Crystal & Space group & Case & measured & Theory & Remark & Result \\
\hline
rhombohedral SrCaO2 & R-3m, No. 166 & at p = 2 GPa & - & r2SCAN meta-GGA & - & lowest optical phonon at the zone centre (negative if imaginary) 145.8 cm⁻¹ \\
monoclinic SiO2 & C2/c, No. 15 & -4.5% [010] uniaxial strain, lateral dimensions fixed & unstrained SiO2 (amorphous): electronic permittivity = 2.13 (293 K, square of refractive index); unstrained SiO2 (tridymite): refractive index = 1.47 (at 589 nm) & DFT (PBEsol) & - & lowest optical phonon at the zone centre (negative if imaginary) 74.93 cm⁻¹; mean electronic relative permittivity 2.292; long-wavelength refractive index (mean over directions) 1.514 \\
AgCo2Sn & Pmm2 & - & - & MACE-MPA-0 (machine-learned potential) & - & lowest optical phonon at the zone centre (negative if imaginary) 62.23 cm⁻¹ \\
tetragonal Mg2GeZnS4 & P4mm, No. 99 & - & - & PET-OMAD-S (machine-learned potential) & - & lowest optical phonon at the zone centre (negative if imaginary) 35.24 cm⁻¹ \\
GaBN2 & P3m1 & - & - & optB88-vdW & - & lowest optical phonon at the zone centre (negative if imaginary) 267.5 cm⁻¹ \\
orthorhombic InB2P3 & Imm2, No. 44 & - & - & MACE-MPA-0 (machine-learned potential) & - & lowest optical phonon at the zone centre (negative if imaginary) 96.94 cm⁻¹ \\
rhombohedral MoCoAl4 & R-3m, No. 166 & - & - & EAM (force field) & doubtful: it relaxed to a cell whose proportions differ from the given one's by over 8% & lowest optical phonon at the zone centre (negative if imaginary) 96.31 cm⁻¹ \\
Na3As-type Rb3As & P63/mmc & -1% biaxial strain in the (0001) plane & - & MACE-MPA-0 (machine-learned potential) & - & lowest optical phonon at the zone centre (negative if imaginary) 35.73 cm⁻¹ \\
monoclinic Co3Ni2Si10 & C2/m, No. 12 & - & - & DFT (PBEsol) & - & lowest optical phonon at the zone centre (negative if imaginary) 73.11 cm⁻¹ \\
Ga2PAs & P-4m2 & -0.5% biaxial strain in the (100) plane & - & DFT (PBEsol) & - & lowest optical phonon at the zone centre (negative if imaginary) 67.78 cm⁻¹ \\
orthorhombic ZrNiSi2 & Pmm2, No. 25 & - & - & PET-OMat-S (machine-learned potential) & - & lowest optical phonon at the zone centre (negative if imaginary) -49.66 cm⁻¹ \\
trigonal LiCu2H6 & P321, No. 150 & - & - & PET-OMat-S (machine-learned potential) & - & lowest optical phonon at the zone centre (negative if imaginary) 95.29 cm⁻¹ \\
trigonal YbMg2Sb2 & P-3m1, No. 164 & (0001) plane strained biaxially by +1.5% & - & PET-OMat-S (machine-learned potential) & doubtful: it relaxed to a cell whose proportions differ from the given one's by over 8% & lowest optical phonon at the zone centre (negative if imaginary) 83.05 cm⁻¹ \\
trigonal CdZnS2 & P3m1, No. 156 & - & - & Stillinger-Weber (force field) & - & lowest optical phonon at the zone centre (negative if imaginary) 98.32 cm⁻¹ \\
TiS2 & - & ultrathin sheet & - & DFT (PBE) & - & lowest optical phonon at the zone centre (negative if imaginary) 38.41 cm⁻¹ \\
orthorhombic CuTaO3 & Cmcm, No. 63 & - & - & r2SCAN+rVV10 & doubtful: it relaxed to a cell whose proportions differ from the given one's by over 8% & lowest optical phonon at the zone centre (negative if imaginary) 52.02 cm⁻¹ \\
tetragonal ZrTiO4 & I-4m2, No. 119 & -3% [001] uniaxial strain & - & rigid-ion Morse (force field) & - & lowest optical phonon at the zone centre (negative if imaginary) 206.6 cm⁻¹ \\
orthorhombic Ti2Co2GeSi & Pmn21, No. 31 & - & - & SevenNet-0 (machine-learned potential) & - & lowest optical phonon at the zone centre (negative if imaginary) 90.40 cm⁻¹ \\
ZnSiN2 & R3m & - & - & DFT (PBEsol) & - & lowest optical phonon at the zone centre (negative if imaginary) 164.1 cm⁻¹ \\
monoclinic GeSi5C5Sn & Pm, No. 6 & - & - & PET-MAD-S 1.6 (machine-learned potential) & - & lowest optical phonon at the zone centre (negative if imaginary) 83.90 cm⁻¹ \\
hexagonal Ga2TeSe & P63mc, No. 186 & (0001) plane strained biaxially by -3% & - & PET-MAD-S 1.6+D3(BJ) (machine-learned potential) & - & lowest optical phonon at the zone centre (negative if imaginary) 17.64 cm⁻¹ \\
tetragonal NaCuSe & P4/nmm, No. 129 & +2% [110] uniaxial strain, lateral dimensions fixed & - & CHGNet 0.3.0 (machine-learned potential) & - & lowest optical phonon at the zone centre (negative if imaginary) -33.09 cm⁻¹ \\
Li2TaNbO6 & R-3 & - & - & MACE-MPA-0+D3(BJ) (machine-learned potential) & - & lowest optical phonon at the zone centre (negative if imaginary) -107.0 cm⁻¹ \\
cubic SrSn3 & Pm-3m, No. 221 & - & - & SevenNet-l3i5 (machine-learned potential) & - & lowest optical phonon at the zone centre (negative if imaginary) -38.93 cm⁻¹ \\